| Compound | Symmetry | System | Theory | Remark | Ionization energy [eV] | experiment |
|---|---|---|---|---|---|---|
| Li3AgPCl | R3m | (11-20) surface plane, t_film = 14.2 Å | DFT-r2SCAN | - | 4.46 | - |
| ZnSiN2 (zinc silicon nitride) | R3m | (11-20) surface plane, t_film = 7.6 Å | HSE06@PBE | - | 6.39 | - |
| NiPS3 (nickel hexathiohypodiphosphate) | - | freestanding sheet | DFT-r2SCAN | not the ground state | 5.76 | - |
| SnSSe | C2/m | sheet, 1 layer | PBE+D3(BJ) | - | 6.12 | - |
| In2AlSb3 | I-4m2 | (100) surface plane, t_film = 6.8 Å | DFT-r2SCAN | - | 4.87 | - |
| WSe2 (tungsten(IV) selenide) | - | neutral Se-on-W antisite defect in a sheet, 36-site supercell | DFT-PBEsol | - | 4.79 | - |
| Ta2O5 (ditantalum pentoxide) | Cmmm | (010) surface plane, t_film = 19.5 Å | DFT-PBE | - | 5.56 | - |
| Al2In4Te3Se3 | - | freestanding sheet | DFT-PBEsol | doubtful | 5.56 | - |
| wurtzite gallium mononitride | P63mc | (10-10) surface plane, t_film = 5.6 Å | HSE06@PBE | - | 6.59 | GaN (P63mc): ionisation energy = 7.5 eV (p-type; sum of electron affinity and band gap) |
| B1 scandium(III) nitride | - | (001) surface plane, t_film = 6.8 Å | r2SCAN+D3(BJ) | - | 3.60 | - |
| MgTaNbO6 | P-421m | (100) surface, 9.5 Å film | HSE06@PBE | - | 9.14 | - |
| In2AlP3 | P3m1 | (11-20) surface plane, t_film = 8.2 Å | PBEsol+D3 | - | 5.37 | - |
| alpha-cristobalite-like carbon dioxide | - | (001) surface plane, t_film = 9.9 Å | DFT-PBE | - | 9.16 | - |
| Ta3N5 | - | (001) film, about 10 Å thick | DFT-PBEsol | - | 4.76 | - |
| rocksalt lead monoselenide | Fm-3m | (110) surface plane, t_film = 8.8 Å | DFT-PBE | - | 4.70 | - |
| ordered Mg0.5Cd0.25Zn0.25O | P4mm | (110) surface plane, t_film = 4.4 Å | DFT-PBEsol | - | 5.04 | - |